TiAlN2 (001) [rock salt (100)] deposited on CdSnP2 (100)
functional: r2SCAN+rVV10
minimum distance across the interface d_min: 2.37 Å
interface dipole potential: -3.17 eV

Im-3m Mo(100) on C2/c LuNbO4(110)
functional: r2SCAN+rVV10
minimum distance across the interface d_min: 2.05 Å
interface dipole potential: 1.44 eV